Calculated properties

## Ta6GeSe11 (#157), middle pair
r2SCAN+D3(BJ)-ATM+SOC results
density of states within about 0.4 eV of the Fermi level: 0.640 states/eV per atom

## Hf5Se4 (I4/m), (110) surface, 21.9 Å film
HSE results
density of states within about 0.2 eV of the Fermi level: 0.368 states/eV per atom